Task: estimate the r2SCAN with half a core hole result for an O atom (neighbours Zn at 1.91 Å (which has 4 O), Zn at 2.04 Å (5 O), Zn at 2.06 Å (4 O), In at 2.14 Å (6 O)) in amorphous InGaZnO4 of low density (5.53 g/cm³) (defect-free, quenched sample 1, 1 eV broadening, energy scale calibrated to ZnO's measured peak) (remark: such values missed their lab check; a learned potential made the glass).
Answer: E_onset (O K-edge, σ = 0.25 Mb) 531.94 eV, O K-edge XAS centroid (528–548 eV) 538.65 eV, energy position of peak 1 of 4 in the O K-edge X-ray absorption near-edge structure 534.5 eV, absorption peak position E_peak at the O K edge (peak 2 of 4) 539.0 eV, O K-edge absorption peak energy (3rd of 4 peaks) 543.0 eV and location of the 4th of 4 maxima in the O K-edge absorption cross-section 545.6 eV

Task: estimate the PBEsol ΔSCF on r2SCAN geometries result for an Al atom occupying a Ga lattice site next to H at an interstitial site in wurtzite GaN (charge +1, atom: Al with 4 N at 1.87 to 1.90 Å, part of the defect) (remark: such values missed their lab check, which had only other elements).
Answer: Al 2p core-level shift with respect to Al_Ga in the 0 charge state 0.38 eV

Q: What does B3LYP-D4/C-PCM with no outer waters give for [VO2F3]2- in aqueous media (trigonal-bipyramidal coordination, total spin 0)?
A: The zero-point energy (ZPE) is 30.6 kJ/mol and the CN of V is 5.

Task: estimate the r2SCAN on r2SCAN+rVV10 geometries result for a surface N atom (bonded to 3 H and Al; donating 3 H bonds to N; level with the surface's top heavy atom; one of 3 alike) of AlN(0001), with NH2 on three in four of the top Al atoms and NH3 on the rest (remark: the slab has an unscreened polarization field).
Answer: atoms-in-molecules (AIM) charge on N in the ground state -1.55 e and net Bader charge of the core-ionized nitrogen atom, core-hole charge included -1.45 e